DFT results

interstitial H near the interface of amorphous HfO2 on amorphous InGa3Zn2O8, 1.9 Å into the amorphous InGa3Zn2O8 from interface 2, bonded to 1 O at charge +1, bonded to 1 In at charge -1 by HISS (remark: one site in one model; shallow levels aren't counted; includes a wider rearrangement of the stack) -> stable charge state q for any EF in the a-InGa₃Zn₂O₈ gap 1 e
defect complex of an oxygen vacancy and an added hydrogen atom near the a-Al₂O₃/a-InGa₃Zn₂O₈ heterointerface, in the amorphous InGa₃Zn₂O₈, 0.3 Å away from interface 1 by HSE06 hybrid DFT (remark: one site in one model; shallow levels aren't counted; the passivant doesn't stay bonded at the defect; includes a wider rearrangement of the stack; its depth differs with its charge) -> stable charge state q for any EF in the a-InGa₃Zn₂O₈ gap 3 e